DFT results

| formula | symmetry | method | formation energy from the elements [eV per atom] |
|---|---|---|---|
| half-Heusler ScPtSb | - | r2SCAN meta-GGA | -1.3 |
| CsPrRu4SiAs3 | P4mm, #99 | r2SCAN meta-GGA | -0.7 |
| metatelluric acid (H2TeO4) | P2_1/c, #14 | r²SCAN+D4 | -1.0 |
| Ni2Cd3Ge | Fd-3m, #227 | r2SCAN meta-GGA | -0.1 |
| NaCaAu2As2 | P-3m1, #164 | r2SCAN meta-GGA | -0.7 |
| Os2Be2AlSi | C2, #5 | r2SCAN meta-GGA | -0.4 |
| Ba2NdTaO6 | C2/m, #12 | r2SCAN meta-GGA | -3.4 |
| CoO2 | Fd-3m | r2SCAN meta-GGA | -1.0 |